DFT results

Ca10V6O25 (P-6), (10-10) surface / DFT-r2SCAN / surface energy: 0.72 J/m2
half-Heusler ScPtSb, (331) surface / r2SCAN+rVV10 (remark: may be polar) / surface energy: 1.71 J/m2
La3Ge2 (R-3), (10-11) surface / DFT-PBEsol / surface energy: 0.85 J/m2
Sc2Rh3Al9 (C2/c), (11-2) surface / DFT-r2SCAN / surface energy: 1.89 J/m2
LiGa2PN4 (I-4), (102) surface / DFT-r2SCAN / surface energy: 2.09 J/m2
BaNi5Ga3 (P63/mmc), (0001) surface, treated as non-magnetic / DFT-r2SCAN / surface energy: 0.85 J/m2
MoAl3 (Immm), (112) surface / DFT-r2SCAN / surface energy: 1.18 J/m2
Ag2CdO4 (Fd-3m), (210) surface / DFT-r2SCAN (remark: perhaps lowered by a distortion) / surface energy: 0.56 J/m2
NaPb12MoS14 (R-3), (3-1-24) surface / r2SCAN+rVV10 / surface energy: 0.42 J/m2
MgInAlSiO6 (P21), (100) surface / DFT-r2SCAN / surface energy: 1.28 J/m2
Ca9La2O12 (P-3m1), (01-12) surface / DFT-r2SCAN / surface energy: 1.05 J/m2
Li2Ba2AgAsTe2 (P-3m1), (01-16) surface / r2SCAN+rVV10 / surface energy: 0.55 J/m2
HfO2 (Pa-3), (312) surface / DFT-r2SCAN (remark: perhaps lowered by a distortion) / surface energy: 1.23 J/m2
NdAgCl4 (P4/nbm), (212) surface / r2SCAN+rVV10 / surface energy: 0.39 J/m2
Ge53Te (F-43m), (100) surface / DFT-r2SCAN / surface energy: 1.06 J/m2
PdSn (P63/mmc), (10-11) surface / DFT-r2SCAN (remark: perhaps lowered by a distortion) / surface energy: 1.04 J/m2
2H-MoSe2, (0001) surface / DFT-r2SCAN / surface energy: 0.04 J/m2
TiNbAl (I4mm), (001) surface / DFT-PBEsol / surface energy: 1.79 J/m2
GeSi3C4 (I-42m), (102) surface / r2SCAN+rVV10 / surface energy: 3.31 J/m2
LiBa24Sb6I29 (Cm), (201) surface / DFT-r2SCAN (remark: may be polar) / surface energy: 0.19 J/m2
rock-salt ErSb (Fm-3m), (100) surface / DFT-r2SCAN / surface energy: 0.62 J/m2
Ca3Y2GeS4 (Cm), (20-3) surface / DFT-r2SCAN (remark: may be polar) / surface energy: 0.64 J/m2
Cu13O7 (C2/m), (010) surface / r2SCAN+U+rVV10 (remark: may be polar) / surface energy: 1.04 J/m2
BeSi30N40 (Pm), (001) surface / DFT-r2SCAN (remark: may be polar) / surface energy: 2.46 J/m2